Computed values

Crystal  Case  Functional  Remark  Result
single Sb-for-Ru substitution in the terminating Al/Ru plane of RuAl(110)  -  rev-vdW-DF2  this method missed its lab check on pure metals  energy change on replacing one ruthenium atom with antimony drawn from gaseous SbH3 less 3/2 H2, the removed atom going to solid ruthenium -2.37 eV; E_seg (vs. equivalent site 4.2 Å deep, negative when this site is preferred) -2.65 eV
single niobium solute atom on a substitutional site 3.9 Å below the (100) surface of palladium  -  RPBE on rescaled rev-vdW-DF2 geometries  the same calculation in rev-vdW-DF2 missed its lab check on pure metals  substitution energy E_sub (Nb on the Pd site, elemental solid reference states) -2.73 eV
single H_Si substitutional defect in the first atomic layer of CsCl-type RuSi(110) with mixed Ru/Si termination  H sits at the side of the vacancy, whose formation is included  rev-vdW-DF2  this method missed its lab check on pure metals  defect formation energy of substitutional H at Si site, referenced to gaseous ½ H2 and elemental solid Si 1.65 eV; E_seg (vs. equivalent site 4.2 Å deep, negative when this site is preferred) -0.18 eV
Ir substituting for one Ni atom at a depth of 4.3 Å in Al-terminated NiAl(100)  -  rev-vdW-DF2  this method missed its lab check on pure metals; the clean slab may be magnetic  E_f(Ir_Ni) vs. solid Ir and FM bulk Ni -0.41 eV